Computed values

| Compound | System | Method | Remark | Elastic constant C11 [GPa] | Elastic constant C22 [GPa] | Elastic constant C33 [GPa] | Elastic constant C23 [GPa] | Elastic constant C13 [GPa] | Elastic constant C12 [GPa] |
|---|---|---|---|---|---|---|---|---|---|
| La-doped polar orthorhombic HfO$_2$ (Pca2₁) with La on 6.25% of cation sites and charge-compensating vacancies on 1.56% of O sites | biaxially strained (+3%) (001) film, one Hf$_{30}$La$_2$O$_{63}$ special quasi-random supercell, monodomain state, direction 1 the long axis and direction 3 the polar axis, with P measured from fluorite | DFT (LDA) | not checked against measurements | 193 | 333 | 321 | 101 | 60 | 48 |
| Ti-doped polar orthorhombic ZrO$_2$ (Pca2₁) with Ti on 6.25% of cation sites | biaxially strained (+3%) (001) film, one Zr$_{30}$Ti$_2$O$_{64}$ special quasi-random supercell, monodomain state, direction 1 the long axis and direction 3 the polar axis, with P measured from fluorite | DFT-PBEsol | not checked against measurements | 133 | 308 | 314 | 99 | 43 | 17 |
| polar o-Hf$_{0.5}$Zr$_{0.5}$O$_2$ co-doped on the cation sublattice with La (12.5%) and Nb (12.5%) | mechanically free, single Hf$_{12}$Zr$_{12}$La$_4$Nb$_4$O$_{64}$ SQS, monodomain, long axis as 1, polarization as 3, sign of P taken from the fluorite reference | r²SCAN+rVV10 | not checked against measurements; linear only in small strains | 219 | 340 | 279 | 102 | 41 | 89 |
| orthorhombic Pca2_1 ZrO$_2$ with Gd and Ti on 12.5% and 6.25% of the cation sites and compensating V_O on 3.12% of the O sites | mechanically free, single Zr$_{26}$Gd$_4$Ti$_2$O$_{62}$ SQS, monodomain, long axis as 1, polarization as 3, sign of P taken from the fluorite reference | r²SCAN+rVV10 | not checked against measurements; the polar phase is strongly distorted | 340 | 377 | 370 | 127 | 108 | 139 |